Computed values

| formula | system | theory | remark | thermochemical threshold at 0 K [eV] |
|---|---|---|---|---|
| the gas-phase ion-pair formation e⁻ + MoO2Br2 → MoOBr2⁺ + O⁻ + e⁻ | - | r2SCAN-D4//ωB97X-D3(BJ) | not checked against measurements | 13.61 |
| gas-phase dissociative electron attachment e⁻ + InMe(acac) → In(acac)⁻ + CH3 | acac: acetylacetonato | r2SCAN-D4//ωB97X-D3(BJ) | not checked against measurements | 0.53 |